[r2SCAN] In2SnS (I-42d): volume = 31 Å³/atom
[HSE06] Hf2TiSe4Te2, neutral Se-site vacancy (V_Se) (site 2 of 4) in a sheet, 27-atom simulation cell: density of states within about 0.4 eV of the Fermi level = 0.359 states/eV per atom
[PBEsol] (110) Zr3Ga5 surface (Cmcm, No. 63), film thickness 11.0 Å: surface energy = 1.8 J/m2
[LDA] ScRhPtZn (F-43m), (110) surface, 8.8 Å film (remark: doubtful: it includes the strain energy of another functional's geometry): surface energy = 1.8 J/m2
[r2SCAN] Ni5GaBi (P4/mmm, No. 123), neutral Ni-on-Ga antisite defect (Ni_Ga), pure-element reservoirs, 28-atom supercell: formation energy = 1.7 eV
[r2SCAN] (110) Sr2PtH6 surface (Cmce, No. 64), film thickness 10.2 Å: ionization potential = 4.0 eV
[PBEsol] Ba3Ni2O6 (I4/mmm, No. 139), Co incorporated on the Ni sublattice (Co_Ni), 1/8 substitution (remark: doubtful: the cell isn't fully relaxed): density of states within about 0.4 eV of the Fermi level = 0.635 states/eV per atom, spin polarisation near the Fermi level = -3.49 %, net spin moment of the cell = 8.969 μB, largest spin moment on one atom = 1.956 μB
[HSE06] Sc9ZrIn2 (P4/mmm, No. 123): elastic constant C33 = 89.90 GPa, elastic constant C44 = 47.87 GPa, Poisson's ratio (Hill average) = 0.272